formula  symmetry  system  theory  remark  result
tetragonal Ba2CuO5Tl  P4/mmm, tetragonal  -  AM05+U  doubtful  mean density of states in a window of roughly ±0.2 eV centred on E_F 0.628 states/eV per atom
PtNi2Si6  I4/mmm  at 4.5 GPa  revTPSS  -  mean density of states in a window of roughly ±0.2 eV centred on E_F 0.286 states/eV per atom
CsCl-type LiPd  -  -  WC  -  mean density of states in a window of roughly ±0.2 eV centred on E_F 0.308 states/eV per atom; Fermi velocity averaged over the Fermi surface 8.063 10⁵ m/s; isotropic shear modulus μ (Hill approximation) 32.82 GPa; Young's modulus (Voigt–Reuss–Hill average) 86.98 GPa; energy per atom referenced to the P-6m2 structure 27.80 meV atom⁻¹; Poisson's ratio ν_H in the Hill approximation 0.325
monoclinic Cd3Pt3SbSn  Pm, monoclinic  biaxial ε_∥ = -1%, (100) plane  GGA-PBE  doubtful  mean density of states in a window of roughly ±0.2 eV centred on E_F 0.280 states/eV per atom
trigonal CGe2PbSi2  P3m1, trigonal  using the HfSi2CGe2 cell parameters  revTPSS  -  mean density of states in a window of roughly ±0.2 eV centred on E_F 0.267 states/eV per atom
TaNbN  Cm  -1.6% biaxial strain in the (001) plane  GGA-PBE  -  mean density of states in a window of roughly ±0.2 eV centred on E_F 0.370 states/eV per atom; elastic strain energy 9.329 meV atom⁻¹; direction-averaged in-plane stress σ_ip (positive for tension) -7.516 GPa
orthorhombic N2TaW  Imm2, orthorhombic  -  LAK  -  mean density of states in a window of roughly ±0.2 eV centred on E_F 0.343 states/eV per atom; Fermi velocity averaged over the Fermi surface 5.416 10⁵ m/s
monoclinic Co2Ge3Ni2Si  Pm, monoclinic  -  r²SCAN  -  mean density of states in a window of roughly ±0.2 eV centred on E_F 0.315 states/eV per atom
orthorhombic Ge2Ni3Zn3  Pmm2, orthorhombic  strained +1.12% in shear between [001] and [010]  r²SCAN  -  mean density of states in a window of roughly ±0.2 eV centred on E_F 0.373 states/eV per atom; elastic strain energy 0.231 meV atom⁻¹; shear stress component 0.520 GPa
hexagonal Co2Si  P63/mmc, hexagonal  under an applied pressure of 16 GPa  LAK  -  mean density of states in a window of roughly ±0.2 eV centred on E_F 0.624 states/eV per atom
AgAu2Pt  F-43m  -  GGA-PBEsol  -  mean density of states in a window of roughly ±0.2 eV centred on E_F 0.324 states/eV per atom; Fermi velocity averaged over the Fermi surface 9.076 10⁵ m/s
orthorhombic CoFeNi  Imm2, orthorhombic  -  WC  -  mean density of states in a window of roughly ±0.2 eV centred on E_F 1.084 states/eV per atom; Fermi velocity averaged over the Fermi surface 2.579 10⁵ m/s; spin polarisation near the Fermi level -70.64 %; maximum local spin moment 2.549 μB